Simulation summary

gas-phase bond fission of MgI(OH) yielding Mg(OH) + I by PBE0-D3(BJ)//ωB97X-D3(BJ) (remark: not checked against measurements) -> bond cleavage energy at 0 K 3.39 eV
cleavage of the Ta(NH₂)₄–NH₂ bond in gas-phase Ta(NH₂)₅ by r2SCAN-D4//ωB97X-D3(BJ) (remark: not checked against measurements) -> bond cleavage energy at 0 K 3.55 eV
Ir(O₂CH)(g) dissociating to Ir(g) and O₂CH(g) by B2GP-PLYP-D3(BJ)//ωB97X-D3(BJ) (remark: not checked against measurements; a ground state's spin is unsure) -> bond cleavage energy at 0 K 3.27 eV
gas-phase dissociation Ir(hfac)(CO)2 → Ir(CO)2 + hfac, hfac: hexafluoroacetylacetonato by r2SCAN-D4//ωB97X-D3(BJ) (remark: not checked against measurements) -> bond cleavage energy at 0 K 4.86 eV
gas-phase dissociation HfF(NMe2)3 → HfF(NMe2)2 + NMe2 by r2SCAN-D4//ωB97X-D3(BJ) (remark: not checked against measurements) -> bond cleavage energy at 0 K 3.83 eV
the gas-phase dissociation ZnH(SMe) → Zn(SMe) + H by CCSD(T)//ωB97X-D3(BJ) (remark: not checked against measurements) -> bond cleavage energy at 0 K 3.34 eV
gas-phase dissociation ZnH(OEt) → Zn(OEt) + H by r2SCAN-D4//ωB97X-D3(BJ) (remark: not checked against measurements) -> bond cleavage energy at 0 K 3.37 eV
gas-phase dissociation Ta(OMe)3 → Ta(OMe)2 + OCH3 by PBE0-D3(BJ)//ωB97X-D3(BJ) (remark: not checked against measurements; a ground state's spin is unsure) -> bond cleavage energy at 0 K 4.70 eV
cleavage of the RhO–OH bond in gas-phase RhO(OH) by CCSD(T)//ωB97X-D3(BJ) (remark: not checked against measurements; some of this molecule's thresholds have a large triples correction) -> bond cleavage energy at 0 K 3.24 eV
the gas-phase dissociation TiMeF3 → TiF3 + CH3 by CCSD(T)//ωB97X-D3(BJ) (remark: not checked against measurements) -> bond cleavage energy at 0 K 2.51 eV
the gas-phase dissociation Sn(SH)4 → Sn(SH)3 + SH by ωB97M-V//ωB97X-D3(BJ) (remark: not checked against measurements) -> bond cleavage energy at 0 K 2.89 eV
cleavage of the MoF₂–OH bond in gas-phase MoF₂(OH) by r2SCAN-D4//ωB97X-D3(BJ) (remark: not checked against measurements) -> bond cleavage energy at 0 K 4.40 eV
gas-phase dissociation BCl2(OEt) → BCl2 + OEt by B2GP-PLYP-D3(BJ)//ωB97X-D3(BJ) (remark: not checked against measurements; a structure keeps a stray imaginary mode) -> bond cleavage energy at 0 K 5.81 eV
gas-phase dissociation GeMe(SiH3) → GeMe + SiH3 by CCSD(T)//ωB97X-D3(BJ) (remark: not checked against measurements) -> bond cleavage energy at 0 K 2.39 eV
gas-phase dissociation InMe2(NSi2H6) → InMe2 + NSi2H6 by CCSD(T)//ωB97X-D3(BJ) (remark: not checked against measurements) -> bond cleavage energy at 0 K 3.83 eV
gas-phase dissociation MeOH → CH3 + OH, parent molecule: methanol by CCSD(T)//ωB97X-D3(BJ) (remark: not checked against measurements) -> bond cleavage energy at 0 K 3.86 eV